First-principles data

formula; space group; theory; remark; electron effective mass [m_e]
AuInTe2; P1; DFT-HSE06; -; 0.34
BaSr2Sb2; P-3m1, No. 164; DFT-PBEsol; -; 0.39
ZrTiPt2Si2; P-4m2, No. 115; r2SCAN+D3(BJ); -; 0.54
Sr3Al2S6; I4/mmm, No. 139; LAK; -; 0.43
Mg2AlBiO6; R3; AM05; -; 0.40
Cs2Au2Zn2Te3Se; Cm, No. 8; BEEF-vdW; doubtful; 0.31
Rb2KNbO4; I-42m; DFT-HSE06; -; 0.60
YCuSTe; R-3m, No. 166; r2SCAN+D3(BJ); doubtful; 0.50
NaBaAgHfSe4; I-4, No. 82; TM; -; 0.61
Cd4Zn2STe5; P3m1; DFT-HSE06; -; 0.15
Na2SnMg2Te4; C2/m, No. 12; DFT (LDA); -; 0.68
ZrRhAs; F-43m, No. 216; mBEEF; doubtful; 2.67